Computed values

compound & symmetry & theory & isotropically averaged refractive index n(λ → ∞) \\
\hline
Be1 Cd1 S1 Se1 & #156 & DFT-PBEsol & 2.498 \\
C2 Hf1 Si1 & #156 & DFT-PBEsol & 3.462 \\